DFT results

Within RPA@PBEsol, tetragonal TaCo3Al2 (P4/mmm) (remark: doubtful: it includes the strain energy of another functional's geometry) is found to have a formation energy per atom of -0.38 eV atom⁻¹. triclinic AlTeF (P-1) was studied in r2SCAN+D3(BJ), where its formation energy per atom equals -1.83 eV atom⁻¹. tetragonal ordered Mo3Sn0.5Ge0.5 (P4/mmm) was studied in PET-MAD-S 1.6 (machine-learned potential), where its formation energy per atom equals 0.20 eV atom⁻¹. tetragonal TaTiRu2 (P4/mmm) was studied in r2SCAN, where its formation energy per atom equals -0.60 eV atom⁻¹. Within LAK, trigonal ordered SnSe1.5Te0.5 (P3m1) (remark: doubtful: it includes the strain energy of another functional's geometry) is found to have a formation energy per atom of 0.04 eV atom⁻¹. orthorhombic ordered In0.5Ga0.5As (Pmm2) was studied in PBEsol, where its formation energy per atom equals 0.04 eV atom⁻¹. Within MACE-MPA-0 (machine-learned potential), triclinic ordered Hf0.25Zr0.75O2 (P1) is found to have a formation energy per atom of -3.56 eV atom⁻¹. Within PBEsol, monoclinic HfAu4Cd (C2/m) is found to have a formation energy per atom of -0.40 eV atom⁻¹. Within r2SCAN, hexagonal CoCuSb3 (P63mc) is found to have a formation energy per atom of 0.13 eV atom⁻¹. Within PET-OMat-S (machine-learned potential), rhombohedral Sc2Rh4ZnAl (R-3m) is found to have a formation energy per atom of -0.92 eV atom⁻¹. Within r2SCAN, orthorhombic Ca2Co2CuO5 (Amm2) is found to have a formation energy per atom of -1.83 eV atom⁻¹. Within HSE06, orthorhombic K2SI3Br3 (Fmm2) is found to have a formation energy per atom of -0.73 eV atom⁻¹. Within r2SCAN, RuCo3Cu (R3m) (remark: doubtful: it includes the strain energy of another functional's geometry) is found to have a formation energy per atom of 0.16 eV atom⁻¹. Within r2SCAN, monoclinic Mn6S4SeTe (Cm) (remark: not the ground state) is found to have a formation energy per atom of -0.92 eV atom⁻¹. Within MS2, cubic ScInBr6 (Fm-3m) is found to have a formation energy per atom of -1.22 eV atom⁻¹. Within PBEsol, rhombohedral CrTe2F (R-3m) is found to have a formation energy per atom of -0.52 eV atom⁻¹. Within optPBE-vdW, tetragonal LiNbIrAl (P4222) is found to have a formation energy per atom of -0.34 eV atom⁻¹. Within HSE06, hexagonal LiBiO2 (P63/mmc) is found to have a formation energy per atom of -1.28 eV atom⁻¹. When NaHg (phase not stated) is measured, the formation enthalpy is -11.3 kcal/mol (298 K). Within PBEsol, NaHg (Pm-3m) is found to have a formation energy per atom of -0.23 eV atom⁻¹. Within rev-vdW-DF2, monoclinic ordered GeSb2Se0.5Te3.5 (Pm) is found to have a formation energy per atom of -0.13 eV atom⁻¹. Within r2SCAN-L, V5CoSi2 (P-4m2) (remark: doubtful: it includes the strain energy of another functional's geometry) is found to have a formation energy per atom of -0.45 eV atom⁻¹. Within MACE-MPA-0 (machine-learned potential), tetragonal Rb2IrBr5 (P4/mmm) is found to have a formation energy per atom of -1.14 eV atom⁻¹. Within PET-OMat-S (machine-learned potential), trigonal Lu3TiSn2N2 (P3m1) is found to have a formation energy per atom of -1.16 eV atom⁻¹. HfNbCSi (R3m) was studied in r2SCAN, where its formation energy per atom equals -0.61 eV atom⁻¹. Within PBEsol, rhombohedral Ag2InBiI6 (R3) is found to have a formation energy per atom of -0.49 eV atom⁻¹. monoclinic C16H24Br4CuN2 (C2) was studied in LDA (remark: doubtful: it includes the strain energy of another functional's geometry), where its formation energy per atom equals -0.32 eV atom⁻¹. Within rSCAN, monoclinic LiCu7O4 (C2/m) (remark: doubtful: it includes the strain energy of another functional's geometry) is found to have a formation energy per atom of -0.68 eV atom⁻¹. cubic MgPt2Ga (Fm-3m) was studied in WC, where its formation energy per atom equals -0.71 eV atom⁻¹. RbNa2TcO4 (I-4) was studied in rMS-RPBEl (remark: doubtful: it includes the strain energy of another functional's geometry), where its formation energy per atom equals -1.40 eV atom⁻¹. Within PBEsol, orthorhombic La4ZnAg5 (Amm2) is found to have a formation energy per atom of -0.27 eV atom⁻¹. monoclinic SrSb4 (P21/c) was studied in PET-MAD-S 1.6 (machine-learned potential), where its formation energy per atom equals -0.39 eV atom⁻¹. Nb2Ru (P-3m1) was studied in MACE-MPA-0 (machine-learned potential), where its formation energy per atom equals -0.22 eV atom⁻¹.